Calculations on CoSbO$_3$ in P4mm with rev-vdW-DF2 yield a calculated energy gap of 0.7 eV.
With GW (G0W0 from PBE), we obtain for ordered Ga$_{0.5}$Al$_{0.5}$Sb in P3m1 a calculated energy gap of 0.6 eV.